DFT results

Within PBEsol, the (311) surface of fluorite-type PtAl2 in Fm-3m (7.1 Å film) is found to have a density of states within about 0.2 eV of the Fermi energy of 0.535 states/eV per atom.
A (110) slab of Cr4Al (about 9 Å thick ({310} on the underlying cubic axes), with Mo for the outermost Cr) was studied in rev-vdW-DF2, where its density of states within about 0.2 eV of the Fermi energy equals 0.835 states/eV per atom.
Within r2SCAN+SOC, the (001) facet of tetragonal SrIr4Ga2Ge4 in I-42m, #121 (4.5 Å film) is found to have a density of states within about 0.2 eV of the Fermi energy of 0.723 states/eV per atom.
Within HISS, the (100) facet of tetragonal AgSnBi in I4mm, #107 (6.7 Å film) (remark: doubtful) is found to have a density of states within about 0.2 eV of the Fermi energy of 0.413 states/eV per atom.
Within vdW-DF-cx, the (001) facet of orthorhombic Ti2Pt3 in Cmcm, #63 (4.6 Å film) is found to have a density of states within about 0.2 eV of the Fermi energy of 0.741 states/eV per atom.
Within r2SCAN, a (11-20) slab of Zr3C (about 8 Å thick, with Hf for the outermost Zr) is found to have a density of states within about 0.2 eV of the Fermi energy of 1.020 states/eV per atom.
orthorhombic TiTa2Ge6 in C222, #21 was studied in SOGGA, where its density of states within about 0.2 eV of the Fermi energy equals 0.293 states/eV per atom.
The (110) facet of monoclinic ordered InAs0.4Sb0.6 in C2/m, #12 (7.8 Å film) was studied in TM (remark: doubtful: the cells may differ in a second way, such as a distortion that only some of them made, so their differences needn't come from the stated change), where its density of states within about 0.2 eV of the Fermi energy equals 0.198 states/eV per atom.
Within vdW-DF2, monoclinic Sr2PtZn in P21/m, #11 is found to have a density of states within about 0.2 eV of the Fermi energy of 0.551 states/eV per atom.
Within HSE06, the (11-20) facet of rhombohedral RhTeS2 in R-3m, #166 (3.5 Å film) (remark: doubtful) is found to have a density of states within about 0.2 eV of the Fermi energy of 0.342 states/eV per atom.
The (101) surface of Hf4AlP in P4/mcc (6.1 Å film) was studied in HSE06, where its density of states within about 0.2 eV of the Fermi energy equals 0.633 states/eV per atom.
Within PBEsol, the (11-20) facet of rhombohedral NiSnBi in R-3m, #166 (4.2 Å film) (remark: doubtful) is found to have a density of states within about 0.2 eV of the Fermi energy of 0.397 states/eV per atom.
Within PBEsol, the (100) surface of CaNi4Sb2 in P42/mnm (11.3 Å film) is found to have a density of states within about 0.2 eV of the Fermi energy of 0.895 states/eV per atom.
Within rMS-RPBEl, the (010) facet of monoclinic Mg2B in C2/m, #12 (9.4 Å film) (remark: doubtful) is found to have a density of states within about 0.2 eV of the Fermi energy of 0.364 states/eV per atom.
Within r2SCAN+SOC, the (001) facet of cubic PdSbF6 in Fm-3m, #225 (8.3 Å film) is found to have a density of states within about 0.2 eV of the Fermi energy of 0.792 states/eV per atom.
The (101) facet of tetragonal RhAl8 in I4/mmm, #139 (10.7 Å film) was studied in HSE06, where its density of states within about 0.2 eV of the Fermi energy equals 0.336 states/eV per atom.
Within PBEsol, the (010) facet of orthorhombic Nb3MoCN2 in Immm, #71 (10.9 Å film) is found to have a density of states within about 0.2 eV of the Fermi energy of 0.454 states/eV per atom.
The (110) facet of monoclinic W4Mo3 in C2/m, #12 (13.0 Å film) was studied in r2SCAN, where its density of states within about 0.2 eV of the Fermi energy equals 0.674 states/eV per atom.
tetragonal IrRh2Al3 in P4/mmm, #123 was studied in OFR2, where its density of states within about 0.2 eV of the Fermi energy equals 0.281 states/eV per atom.
The (100) facet of tetragonal FePt2Ni in I-4m2, #119 (3.7 Å film) was studied in PBEsol, where its density of states within about 0.2 eV of the Fermi energy equals 1.099 states/eV per atom and its largest single-site spin moment (m_max) equals 3.204 μ_B.
Within v2-sregTM, the (0001) surface of Pt2In3 in P-3m1 (11.1 Å film) is found to have a density of states within about 0.2 eV of the Fermi energy of 0.346 states/eV per atom.
The (100) surface of YAg8 in I4/mmm (8.8 Å film) was studied in r2SCAN+SOC (remark: doubtful), where its density of states within about 0.2 eV of the Fermi energy equals 0.477 states/eV per atom.
The (001) facet of tetragonal CaScSb in I4/mmm, #139 (16.0 Å film) was studied in mBEEF, where its density of states within about 0.2 eV of the Fermi energy equals 1.071 states/eV per atom.
orthorhombic TiTaNbMo6 in Fmm2, #42 was studied in HSE12s, where its density of states within about 0.2 eV of the Fermi energy equals 0.590 states/eV per atom.